Calculated properties

The reaction Ga-O-H* + Zr(NMe2)4 → Ga-O-Zr(NMe2)3* + HNMe2 (next cycle's ligand exchange; following O-H* + GaMe3 → O-GaMe2* + CH4 and then O-GaMe2* + H2O → O-GaMe(OH)* + CH4 and then O-GaMe(OH)* + H2O → O-Ga(OH)2* + CH4; the grafted Ga is bonded to one O and one OH of the surface) on low-cristobalite SiO2(101) carrying 4.9 single (Q³) SiOH groups per 100 Å² (cell area 1.63 nm²) was studied in r²SCAN+rVV10 (remark: not checked against measurements; includes a rearrangement of the surface; the starting surface has a lower form), where its energy of adsorption of the unreacted species (exothermic taken as negative) equals -2.45 eV.
Within HSE06 on r²SCAN+rVV10 geometries, wurtzite AlN with Zn on 8.33% of the cation sites and Hf on 8.33% of the cation sites ((0001) film at 0% biaxial strain, one quasi-random Al40Zn4Hf4N48 cell) (remark: this method missed its lab check) is found to have a calculated E_gap (counting any defect levels) of 3.74 eV.
polar orthorhombic (Pca21) HfO2 with Sc on 12.5% of the cation sites and W on 6.25% of the cation sites (zero stress, one Hf26Sc4W2O64 SQS supercell, coherent switching path through the t-phase) was studied in DFT-LDA (remark: not checked against measurements; the tetragonal structure is distorted), where its activation barrier for ferroelectric switching equals 57.3 meV per formula unit, its E_reversed − E_initial (dopants fixed in place) equals -0.7 meV per formula unit and its Ps = ΔP/2 along the c axis equals 55.1 μC/cm².
An ordered monolayer of the alcohol C10H5F17O (R-OH → RO* + ½ H2, R = 1H,1H,2H,2H-perfluorodecyl) on bare W(110) substrate (1-molecule cell, 3.54 molecules/nm²) was studied in r²SCAN+rVV10 on rev-vdW-DF2 geometries (remark: this kind of calculation missed its lab check; such changes were mostly too negative), where its ΔΦ equals -0.14 eV.
Ru incorporated on the Zr sublattice in monoclinic ZrO2 (charge 0, spin 1, about C1 symmetry, nucleus: Zr with 7 O at 2.06 to 2.30 Å, 3.34 Å from the atom with the most spin) was studied in HSE06 hybrid DFT, where its Voronoi atomic spin population ρ equals 0.002 electrons, its site-projected net spin of s character (PAW sphere) equals 0.002 electrons, its p contribution to the site's PAW-sphere spin magnetisation equals 0.001 electrons and its Nd↑ − Nd↓ in the atom's PAW sphere equals 0.001 electrons.
an extra Rh atom in organosilicate glass (SiCOH) with CH2 as a quarter of its bridges (charge 0, mean over cells' lowest sites) was studied in r2SCAN meta-GGA (remark: not checked against measurements; the glass is a bond-switching model), where its E_sol vs. bulk Rh equals 3.31 eV and its incorporation energy relative to an isolated Rh atom equals -2.10 eV.
Ca on Ga's site next to a vacancy of O in β-Ga2O3 [C2/m] (charge +1, on the Ga site with 4 O at 1.84 to 1.87 Å, the O site with 3 Ga at 1.84 to 1.94 Å and the Ga site with 6 O at 1.94 to 2.07 Å, atom: Ga with 5 O at 1.83 to 2.31 Å, part of the defect) was studied in r²SCAN ΔSCF (remark: such values missed their lab check, which had only other elements), where its Ga 2p core-level shift with respect to the site-averaged pristine bulk value equals 1.00 eV, its Ga 2p BE shift due to initial-state effects, relative to the pristine bulk value averaged over Ga sites equals 1.11 eV and its ΔEB(Ga 2p) due to final-state effects (vs. site-averaged Ga in the pristine host) equals -0.11 eV.
Within ωB97M-V/C-PCM//B3LYP-D4, W–O bond cleavage in WO2(OH)-OWO2OH (a cluster model of WO3) by HF2⁻ in aqueous solution (1 M etchant, 4 more waters treated explicitly, bond from the metal to the incoming group forms first) (remark: this method missed its lab check; the change with temperature is unreliable; the metal has fewer neighbors than in many solids, so may react far more easily than its film; the metal may hold too few waters; ωB97M-V's barriers on metals are below measured ones; forms with a further bridge, which can be much lower, were left out) is found to have a decadic logarithm of the Eyring–Polanyi rate per bond in s⁻¹ at 80 °C with etchant at 1 mol dm⁻³ of 2.2.
Within rev-vdW-DF2, the reaction Rh(Me-amd)(CO)2* → Rh(CH3NC(CH3)NCH2)(CO)2* + H* on Rh(111) precovered with 23.5 B per nm² (1.57 nm² cell, Me-amd: N,N'-dimethylacetamidinate) (remark: this method missed its lab check on clean surfaces' barriers; the layer has a lower arrangement that the search missed; the surface itself rearranges; the search may have missed a lower arrangement of the layer) is found to have a transition-state energy relative to the gas-phase reactant of -2.46 eV.
Within r²SCAN molecular dynamics, the recoil ejection of Cu from the surface of pristine Cu(100) after an uptake of 1.0 Cl atoms nm⁻² (outward normal kick, Cu site with 8 Cu-Cu and 1 Cu-Cl bonds to the surface, 1.67 Å down from the uppermost atom, 1.01 nm² surface cell at 0 K) (remark: this method missed its lab check on differences between elements' cohesive energies; it probably has to squeeze past another atom) is found to have a recoil energy at the ejection threshold of 5.20 eV and a threshold recoil energy normalized to the frozen-atom removal energy of 1.19.
Within HSE06 ΔSCF on r²SCAN geometries, Rh incorporated on the Si sublattice in 4H-SiC (4H polytype, charge +1, on the Si site with 4 C at 1.89 to 1.90 Å, atom: C with 3 Si at 1.90 Å and 1 Rh at 1.97 Å, 2.0 Å from the defect) (remark: such values missed their lab check) is found to have a C 1s binding energy shift with respect to the corresponding site in the pristine bulk of 1.00 eV and a C 1s core-level shift with respect to the site-averaged pristine bulk value of 1.02 eV.
Within ωB97M-V/C-PCM//B3LYP-D4, the aqueous cleavage of the Si-O bond of Si(OH)3-OPO(OH)2 (a cluster model of phosphosilicate glass) by H2F3⁻ (3 further explicit waters, etchant at 1 mol/L, associative path) (remark: this method missed its lab check) is found to have an activation free energy at 25 °C (largest rise from the reactants or any earlier minimum) of 41.2 kJ mol⁻¹ and a decadic logarithm of the Eyring–Polanyi rate per bond in s⁻¹ at 25 °C with etchant at 1 mol dm⁻³ of 5.6.
Within PBEsol on HSE06 geometries, Hf incorporated on the Ge sublattice adjacent to Hf incorporated on the Ge sublattice in alpha-quartz GeO2 [P3_121, No. 152] (charge +1, spin 1/2, about C1 symmetry, nucleus: O with 1 Ge at 1.73 Å and 1 Hf at 1.92 Å, 2.68 Å from the atom with the most spin) (remark: a lower, rearranged state exists) is found to have a ¹⁷O A_iso of -1.91 MHz, a ¹⁷O dipolar hyperfine coupling T (A∥ = a_iso + 2T) of -10.4 MHz, a ¹⁷O quadrupolar coupling constant CQ of -4.43 MHz and a Voronoi atomic spin population ρ of 0.065 electrons.
Within B3LYP-D4/C-PCM, the intermediate that forms when the F⁻ ion cleaves the Ge–Si bond of an aqueous GeH2(SiH3)-SiH3 cluster representing SiGe (1 further explicit water, etchant at 1 mol/L, direct path with no adduct; at this point: with the bond broken and a new group on the center) is found to have a length of the Ge–Si bond to the leaving group of 4.533 Å.
Within RPBE on rescaled r²SCAN geometries, a freestanding 2.99-nm-thick (0001)-oriented thin film of trigonal Cu2Al3 [P-3m1, No. 164] (slab of 30 atomic planes cleaved to leave Al 0.95 Å above the underlying Cu plane on each face, conduction along [1-100] at 300 K) (remark: not checked against measurements; run without spin, though it may be magnetic) is found to have a ballistic conductance per unit width of 24.0 G₀/nm, a ballistic conductance normalised to cross-sectional area of 0.609 ×10¹⁵ S/m², an area-normalized ballistic conductance relative to bulk of 0.985 and a ratio of electrical conductivity to that of the bulk for a common constant relaxation time of 0.813.
the reaction SiH(CH3)3* → Si(CH3)3* + H* on Mo(110) precovered with 2.3 acac per nm² (1.75 nm² cell, acac: acetylacetonate) was studied in RPBE//rev-vdW-DF2 (remark: the layer has a lower arrangement that the search missed; the clean surface's value is doubtful; the clean surface's cell may differ in width), where its ΔETS relative to the clean surface (gas-phase reference for both) equals 1.06 eV.
A Ga atom (neighbours O at 1.91, 1.94, 1.95 and 2.01 Å; H at 1.65 Å; nearest metal In at 2.87 Å; 1.65 Å from the defect) at an O vacancy with one H 2.0 Å away (charge -1; as H on metal; the missing O was bonded to 1 In and 2 Ga; the metals nearest to the vacant site are In at 1.5 Å, Ga at 2.0 Å, Ga at 2.6 Å, Zn at 3.3 Å and Ga at 3.4 Å) in amorphous In-Ga-Zn oxide (In:Ga:Zn = 2:3:1) was studied in r²SCAN ΔSCF (remark: not checked against measurements; a learned potential made the glass; it may ionize in a larger cell; metals trap two of the electrons, and in HSE06 such forms are almost never as stable as charge +1; without the cell's charged background, about 0.2 eV higher per unit of positive charge), where its ΔEB(Ga 2p) with respect to the pristine-film Ga average equals -0.64 eV.
A surface Si atom (bonded to 3 Co and 3 Si, and to O of the adsorbate; 0.1 Å below the adsorbate-free surface's top heavy atom) beside intact adsorbed Co2(CO)8 on adsorbate-free CoSi2(111) cut to expose an intact Si-Co-Si sandwich layer (coverage = 0.91/nm2) was studied in PBEsol ΔSCF on r²SCAN+rVV10 geometries (remark: its lab check passed, but had no case like this; at best metastable, as a reacted form is lower), where its Si 2p3/2 binding energy (referenced to the Fermi level, calibrated to one measured line) equals 99.86 eV and its XPS chemical shift of Si 2p3/2 from the substrate component equals 0.29 eV.
Within rev-vdW-DF2, the band of the antisymmetric Si-N stretch of NH bonded to two Si (one mode per cell) at the reacting site after the step N-H* + MoCl5 → N-MoCl4* + HCl on (0001)-oriented β-Si3N4 with 6.0 NH2 and 6.0 NH surface species per nm² (1.5 nm² surface cell) (remark: other bonds also changed, which the equation doesn't show; the product may have lower forms) is found to have a mean bond distance of the stretching bonds of 1.718 Å.
Within ωB97M-V/SMD//B3LYP-D4, the aqueous oxidation of the Si-Si bond of SiH(OH)-SiH2 in the ring SiH(OH)(SiH2)5 (a cluster model of amorphous silicon) by H2O2 (3 further explicit waters, etchant at 1 mol/L, multistep oxidation) (remark: this method missed its lab check) is found to have a gas-phase electronic component of the free-energy barrier at 25 °C of 14.8 kJ mol⁻¹, a solvation contribution to the Gibbs free energy of activation (implicit solvent, 25 °C) of 22.7 kJ mol⁻¹, a zero-point vibrational energy (ZPVE) contribution to the Gibbs energy of activation at 25 °C of -3.9 kJ mol⁻¹, a thermal enthalpy contribution to the Gibbs free energy of activation at 25 °C of -2.3 kJ mol⁻¹ and an entropic contribution (−TΔS‡) to the Gibbs free energy of activation at 25 °C of 58.1 kJ mol⁻¹.
Gallium impurity atoms dissolved in orthorhombic TiSi [Pnma, No. 62] (rich limits from the elemental reference phases or the onset of spontaneous vacancy formation, neglecting secondary compound phases) was studied in PBEsol on r²SCAN geometries (remark: not checked against measurements), where its activation energy for interstitial diffusion at equilibrium under Ti-rich conditions, referenced to the most stable site equals 7.03 eV and its activation energy for interstitial diffusion at equilibrium under Si-rich conditions, referenced to the most stable site equals 5.33 eV.
the breaking of the Sc-O bond by aqueous F⁻ in scandium silicate modeled as the cluster Sc(OH)2(H2O)-OSi(OH)3 (1 M etchant, 3 more waters treated explicitly, bond from the metal to the incoming group forms first) was studied in LC-ωPBE-D3(BJ)/SMD//B3LYP-D4 (remark: this method missed its lab check; the change with temperature is unreliable; the metal has fewer neighbors than in many solids, so may react far more easily than its film; the metal may hold too few waters; ωB97M-V's barriers on metals are below measured ones; forms with a further bridge, which can be much lower, were left out), where its decadic logarithm of the Eyring–Polanyi rate per bond in s⁻¹ at 80 °C with etchant at 1 mol dm⁻³ equals 6.2.
Within HSE06 hybrid DFT, an N dangling bond (backed by two Si) near the interface of Si3N4 on GaN(1-100) (1.5 Å into the a-Si3N4 from interface 1) (remark: one site in one model; this method missed its lab check; includes rebonding) is found to have a ΔQ between the relaxed geometries of charge states +1 and 0 of 5.4 amu^½ Å.
Within harmonic transition-state theory on RPBE//rev-vdW-DF2, SiBrI2* dissociation into SiI2* and Br* on the Si-terminated C49-TiSi2(021) surface (a < c < b) (remark: an adsorbate has partly split; the surface itself rearranges) is found to have a log10(k_rev/s⁻¹) at 300 °C, per site at unit coverages of 2.5.
O at an interstitial site in amorphous In-Zn oxide (In:Zn = 5:1 at. ratio) (averaged over sites) was studied in r²SCAN + transition-state theory (remark: a learned potential made the glass; not checked against measurements; it may sooner change its charge at most sites; a lower hop is often missed), where its log10 of the excess O²⁻ hopping rate in s⁻¹ over the lowest barrier, charge state -2, at 100 °C equals 1.6, its log10 of the excess O²⁻ hopping rate in s⁻¹ over the lowest barrier, charge state -2, at 250 °C equals 4.9 and its log10 of the excess O²⁻ hopping rate in s⁻¹ over the lowest barrier, charge state -2, at 400 °C equals 6.7.
Within r²SCAN on r²SCAN+rVV10 geometries, 2H-WSe2 (P63/mmc) substitutionally doped with technetium to 6.7×10²⁰ cm⁻³ (4.17% of the tungsten sites) (layered bulk, q = 0 dopants in a periodic supercell, cell fixed at the host r2SCAN+rVV10 lattice, dopant site mm2, spin-orbit coupling not included) (remark: not checked against measurements; another form is close in energy, and other methods may prefer it) is found to have a shift on doping of the fourth-lowest level into which the conduction band edge splits (majority spin) of 0.039 eV, a spectral weight of the fourth-lowest level into which the conduction band edge splits (majority spin) of 18 %, a shift on doping of the fifth-lowest level into which the conduction band edge splits (majority spin) of 0.132 eV and a spectral weight of the fifth-lowest level into which the conduction band edge splits (majority spin) of 13 %.
Within r2SCAN meta-GGA, interstitial F adjacent to La incorporated on the Hf sublattice in monoclinic HfO2 [P2_1/c, No. 14] (q = -2) (remark: such values missed their lab check) is found to have an O 1s binding energy shift relative to defect-free bulk in the initial-state approximation (single atom 4.0 Å from the defect centre) of -0.55 eV.
Within PBEsol ΔSCF on r²SCAN+rVV10 geometries, a W atom (bonded to 6 C) of intact adsorbed W(CO)6 on a-Al2O3 with F coverage of 7.2 nm⁻² (coverage = 0.90/nm2) (remark: its lab check passed, but had no case like this; one small patch, and a learned potential made the glass; the surface is metastable, as it has a lower form; its calibration, in a metal, may not carry over; less sure for a transition metal in a compound) is found to have a W 4f7/2 binding energy (referenced to the vacuum level of the adsorbate-free surface, calibrated to one measured line) of 38.45 eV.
a free-standing (010) film of 6 cation layers cut from monoclinic (P21/c) Hf0.5Zr0.5O2 (Hf and Zr in alternate planes, with 2 × (O replaced by 2 F) on each face per 27 Å² cell) was studied in r²SCAN+rVV10 (remark: not checked against measurements), where its diagonal component of the surface stress tensor along the 5.11 Å cell edge (tension positive) equals 0.77 N/m, its tension-positive surface stress at right angles to the cell's 5.11 Å side equals -0.77 N/m and its magnitude of the shear component of the surface stress along the 5.11 Å axis equals 0.79 N/m.
Within LC-ωPBE-D3(BJ)/SMD//B3LYP-D4, the aqueous oxidation of the Si-Ge bond of SiF3-Ge(SiH3)3 (a cluster model of SiGe) by HO2⁻ (3 further explicit waters, etchant at 1 mol/L, multistep oxidation) (remark: this method missed its lab check; no saddle was found, so a constrained structure stands in for it) is found to have a free energy of the Si–O bond-forming transition state TS1 relative to the isolated reactants at 25 °C of 22.7 kJ mol⁻¹.
Within r²SCAN on HSE06 geometries, Mg incorporated on the Al sublattice adjacent to Mg incorporated on the Al sublattice in AlN (charge +1, spin 3/2, about C1 symmetry, nucleus: Al with 4 N at 1.86 to 1.91 Å, 3.74 Å from the atom with the most spin) is found to have a ²⁷Al quadrupolar coupling constant of 4.50 MHz and a Voronoi atomic spin population ρ of -0.002 electrons.
A N-site vacancy adjacent to C incorporated on the N sublattice in c-BN (charge +1, Cs symmetry, local vibrational mode: the only one, mainly a stretch of B-C) was studied in r2SCAN meta-GGA (remark: may lie within the host's longitudinal optical band), where its proportion of the vibrational mode's kinetic energy localised on the carbon of the defect equals 0.42, its fractional contribution to the mode kinetic energy from a B neighbour 1.49 Å away from the C of the defect equals 0.37, its fractional contribution to the mode kinetic energy from a B neighbour 1.55 Å away from the C of the defect equals 0.02 and its angle of the mode eigenvector to a ⟨111⟩ axis at the defect's carbon atom equals 25 °.